Simulation summary

At the DFT-r2SCAN level, NiPdP (P-62m) (geometry optimized at the r²SCAN level) shows an areal ballistic conductance for transport normal to the (0001) plane of 0.644 ×10¹⁵ S/m², an areal ballistic conductance for transport normal to the (10-10) plane of 0.590 ×10¹⁵ S/m², an areal ballistic conductance for transport normal to the (11-20) plane of 0.609 ×10¹⁵ S/m² and an areal ballistic conductance for transport normal to the (10-11) plane of 0.615 ×10¹⁵ S/m². At the DFT-PBEsol level, YAu2 (I4/mmm) (geometry optimized at the r²SCAN level) shows an areal ballistic conductance for transport normal to the (001) plane of 0.489 ×10¹⁵ S/m², an areal ballistic conductance for transport normal to the (100) plane of 0.446 ×10¹⁵ S/m², an areal ballistic conductance for transport normal to the (110) plane of 0.459 ×10¹⁵ S/m², an areal ballistic conductance for transport normal to the (101) plane of 0.463 ×10¹⁵ S/m² and an areal ballistic conductance for transport normal to the (111) plane of 0.464 ×10¹⁵ S/m². According to DFT-HSE06, Ta6Ga5 (P6_3/mmc) (geometry optimized at the r²SCAN level) has an areal ballistic conductance for transport normal to the (0001) plane of 0.370 ×10¹⁵ S/m², an areal ballistic conductance for transport normal to the (10-10) plane of 0.322 ×10¹⁵ S/m², an areal ballistic conductance for transport normal to the (11-20) plane of 0.322 ×10¹⁵ S/m² and an areal ballistic conductance for transport normal to the (10-11) plane of 0.364 ×10¹⁵ S/m². At the DFT-r2SCAN level, SrHgPb (P6_3mc) (geometry optimized at the r²SCAN level) shows an areal ballistic conductance for transport normal to the (0001) plane of 0.0776 ×10¹⁵ S/m², an areal ballistic conductance for transport normal to the (10-10) plane of 0.0888 ×10¹⁵ S/m², an areal ballistic conductance for transport normal to the (11-20) plane of 0.0884 ×10¹⁵ S/m² and an areal ballistic conductance for transport normal to the (10-11) plane of 0.0866 ×10¹⁵ S/m². According to DFT-r2SCAN, LiCo6Ge6 (P6/mmm) (geometry optimized at the r²SCAN level) has an areal ballistic conductance for transport normal to the (0001) plane of 0.814 ×10¹⁵ S/m², an areal ballistic conductance for transport normal to the (10-10) plane of 0.249 ×10¹⁵ S/m², an areal ballistic conductance for transport normal to the (11-20) plane of 0.251 ×10¹⁵ S/m² and an areal ballistic conductance for transport normal to the (10-11) plane of 0.475 ×10¹⁵ S/m². According to RPBE, LaPd (Cmcm) (remark: not checked against measurements) has an areal ballistic conductance for transport normal to the (001) plane of 0.691 ×10¹⁵ S/m², an areal ballistic conductance for transport normal to the (100) plane of 0.518 ×10¹⁵ S/m², an areal ballistic conductance for transport normal to the (010) plane of 0.473 ×10¹⁵ S/m², an areal ballistic conductance for transport normal to the (110) plane of 0.532 ×10¹⁵ S/m², an areal ballistic conductance for transport normal to the (101) plane of 0.640 ×10¹⁵ S/m² and an areal ballistic conductance for transport normal to the (011) plane of 0.657 ×10¹⁵ S/m². According to r2SCAN with spin–orbit coupling, LiZnGe (P-6m2) (geometry optimized at the r²SCAN level) has an areal ballistic conductance for transport normal to the (0001) plane of 0.202 ×10¹⁵ S/m², an areal ballistic conductance for transport normal to the (10-10) plane of 0.344 ×10¹⁵ S/m², an areal ballistic conductance for transport normal to the (11-20) plane of 0.337 ×10¹⁵ S/m² and an areal ballistic conductance for transport normal to the (10-11) plane of 0.327 ×10¹⁵ S/m². At the DFT-r2SCAN level, B1 scandium phosphide (geometry optimized at the r²SCAN level) shows an areal ballistic conductance for transport normal to the (001) plane of 0.149 ×10¹⁵ S/m², an areal ballistic conductance for transport normal to the (110) plane of 0.152 ×10¹⁵ S/m² and an areal ballistic conductance for transport normal to the (111) plane of 0.156 ×10¹⁵ S/m². According to DFT-HSE06, LaNiP (P6_3/mmc) (geometry optimized at the r²SCAN level) has an areal ballistic conductance for transport normal to the (0001) plane of 0.148 ×10¹⁵ S/m², an areal ballistic conductance for transport normal to the (10-10) plane of 0.238 ×10¹⁵ S/m², an areal ballistic conductance for transport normal to the (11-20) plane of 0.238 ×10¹⁵ S/m² and an areal ballistic conductance for transport normal to the (10-11) plane of 0.235 ×10¹⁵ S/m². At the r2SCAN with spin–orbit coupling level, NiAs-type PtBi (P63/mmc) (r2SCAN structure) shows an areal ballistic conductance for transport normal to the (0001) plane of 0.622 ×10¹⁵ S/m², an areal ballistic conductance for transport normal to the (10-10) plane of 0.723 ×10¹⁵ S/m², an areal ballistic conductance for transport normal to the (11-20) plane of 0.742 ×10¹⁵ S/m² and an areal ballistic conductance for transport normal to the (10-11) plane of 0.693 ×10¹⁵ S/m². According to LAK, CsHg2 (Imma) (structure optimized with r2SCAN, axes chosen so that c > b > a) has an areal ballistic conductance for transport normal to the (001) plane of 0.242 ×10¹⁵ S/m², an areal ballistic conductance for transport normal to the (100) plane of 0.309 ×10¹⁵ S/m², an areal ballistic conductance for transport normal to the (010) plane of 0.249 ×10¹⁵ S/m², an areal ballistic conductance for transport normal to the (110) plane of 0.296 ×10¹⁵ S/m², an areal ballistic conductance for transport normal to the (101) plane of 0.278 ×10¹⁵ S/m² and an areal ballistic conductance for transport normal to the (011) plane of 0.249 ×10¹⁵ S/m². According to DFT-HSE06, Hf5NiSn3 (P6_3/mcm) (geometry optimized at the r²SCAN level) has an areal ballistic conductance for transport normal to the (0001) plane of 0.555 ×10¹⁵ S/m², an areal ballistic conductance for transport normal to the (10-10) plane of 0.323 ×10¹⁵ S/m², an areal ballistic conductance for transport normal to the (11-20) plane of 0.324 ×10¹⁵ S/m² and an areal ballistic conductance for transport normal to the (10-11) plane of 0.475 ×10¹⁵ S/m². At the DFT-PBEsol level, TaNiTe2 (Pmna) (r2SCAN-optimized geometry, lattice parameters a > b > c) (remark: without dispersion, so weakly bound layers or chains may lie too far apart) shows an areal ballistic conductance for transport normal to the (001) plane of 0.321 ×10¹⁵ S/m², an areal ballistic conductance for transport normal to the (100) plane of 0.121 ×10¹⁵ S/m², an areal ballistic conductance for transport normal to the (010) plane of 0.0840 ×10¹⁵ S/m², an areal ballistic conductance for transport normal to the (110) plane of 0.114 ×10¹⁵ S/m², an areal ballistic conductance for transport normal to the (101) plane of 0.274 ×10¹⁵ S/m² and an areal ballistic conductance for transport normal to the (011) plane of 0.267 ×10¹⁵ S/m². According to r2SCAN with spin–orbit coupling, Hf4CuP (P4/mcc) (geometry optimized at the r²SCAN level) has an areal ballistic conductance for transport normal to the (001) plane of 0.465 ×10¹⁵ S/m², an areal ballistic conductance for transport normal to the (100) plane of 0.356 ×10¹⁵ S/m², an areal ballistic conductance for transport normal to the (110) plane of 0.368 ×10¹⁵ S/m², an areal ballistic conductance for transport normal to the (101) plane of 0.446 ×10¹⁵ S/m² and an areal ballistic conductance for transport normal to the (111) plane of 0.438 ×10¹⁵ S/m². According to DFT-PBEsol, Sr2Cu2O5 (Pbam) (structure optimized with r2SCAN, axes chosen so that b > a > c) (remark: it has a gap, or nearly one, in some functional, so may be no metal) has an areal ballistic conductance for transport normal to the (001) plane of 0.340 ×10¹⁵ S/m², an areal ballistic conductance for transport normal to the (100) plane of 0.141 ×10¹⁵ S/m², an areal ballistic conductance for transport normal to the (010) plane of 0.101 ×10¹⁵ S/m², an areal ballistic conductance for transport normal to the (110) plane of 0.139 ×10¹⁵ S/m², an areal ballistic conductance for transport normal to the (101) plane of 0.301 ×10¹⁵ S/m² and an areal ballistic conductance for transport normal to the (011) plane of 0.325 ×10¹⁵ S/m². According to LAK, β′-AgZn (Pm-3m) (r2SCAN structure) has an areal ballistic conductance for transport normal to the (001) plane of 0.908 ×10¹⁵ S/m², an areal ballistic conductance for transport normal to the (110) plane of 0.891 ×10¹⁵ S/m² and an areal ballistic conductance for transport normal to the (111) plane of 0.945 ×10¹⁵ S/m².